P4₂/mnm ZnSb₂O₆(101)/P2/c InTaO₄(010)
functional: r2SCAN+rVV10 with HSE06 band edges
VBO (ZnSb₂O₆ relative to InTaO₄): -0.727 eV
CBO (ZnSb₂O₆ relative to InTaO₄): -3.27 eV

ZrTi₂W₂AlC₄ in #194
functional: r2SCAN
ρ: 8.78 g/cm^3
crystal binding energy relative to isolated atoms: 7.11 eV atom⁻¹
DOS(EF): 0.34 per eV per atom

PaNi₂OsBe₂ in #65
functional: LDA
atomic volume: 12.2 Å3/atom

amorphous SiO2/HfO2 with an oxide layer of 75% Al and 25% Gd
functional: r2SCAN
remark: a learned potential made the glass
Vt shift: -0.094 V
added thickness: 2.14 angstrom
relative energy per cation (crystalline oxide = 0): 0.272 eV

Pm3̄m LaB₆(111) on top of Fd3̄m Si(111)
functional: r2SCAN+rVV10
shortest interfacial contact distance: 2.11 angstrom

NiSb on GaP(001)
functional: r2SCAN with HSE06 band edges
remark: this method failed a lab check: a barrier's change between two contacts on one III–V crystal; this method failed a lab check: a barrier's change between two nitrides or other such compounds on Si or Ge
n-type Schottky barrier height: 1.32 eV
p-type Schottky barrier height: 0.919 eV

Er₃Si₅/CdSe(101̄0) contact
functional: r2SCAN with HSE06 band edges
remark: this method failed a lab check: a barrier's change between two contacts on one III–V crystal; this method failed a lab check: a barrier's change between two nitrides or other such compounds on Si or Ge; 4f levels left out
n-type Schottky barrier height: -0.395 eV
p-type Schottky barrier height: 1.81 eV

Fd3̄m Si(100) on top of R3̄c LaAlO₃(011̄2), coincidence cell 3
functional: r2SCAN+rVV10
shortest interfacial contact distance: 1.66 angstrom

Cmcm TiSi₂(021)/Fm3̄m MgO(100) interface
functional: r2SCAN+rVV10 with HSE06 band edges
remark: this method failed a lab check: a barrier's change between two metals on one substrate
n-type Schottky barrier height: 3.15 eV
p-type Schottky barrier height: 3.54 eV

Fm3̄m BaTe(100) on top of F4̄3m CdTe(110)
functional: r2SCAN+rVV10
work of separation per unit area: 0.291 J m⁻²
shortest interfacial contact distance: 2.95 angstrom
potential step due to the interface dipole: -1.09 eV

P6₃/mmc TaS₂(0001) on top of Pm3̄m TmTl(111)
functional: r2SCAN+rVV10
work of separation per unit area: 2.30 J m⁻²
shortest interfacial contact distance: 2.56 angstrom
ΔΦ (TaS₂ relative to TmTl): 3.14 eV

Pnma Li₃PO₄(110) on top of Pna2₁ ZnSiN₂(120), coincidence cell 3
functional: r2SCAN+rVV10
work of separation per unit area: 1.26 J m⁻²
shortest interfacial contact distance: 1.82 angstrom
potential step due to the interface dipole: -2.75 eV